First-principles data

formula, symmetry, theory, volume [Å³ per atom]
ZrV2S, Cmcm, r2SCAN meta-GGA, 15